LAK on r²SCAN geometries gives an O atom (bonded to 4 In; to 3 In without the defect; 3.70 Å from the defect) at an O vacancy holding one H (charge -1; as H on metal; the missing O was bonded to 1 In, 1 Ga and 2 Zn; nearest metals Zn at 1.8 Å, In at 2.0 Å, Ga at 2.2 Å, Zn at 2.3 Å and In at 3.4 Å) in amorphous InGaZnO4 (cooled at 270 K/ps) (remark: such values missed their lab check; a learned potential made the glass; it may ionize in a larger cell; metals trap two of the electrons, and in HSE06 such forms are almost never as stable as charge +1; includes a lasting rearrangement of the glass) a ¹⁷O QCC (C_Q) of 3.98 MHz.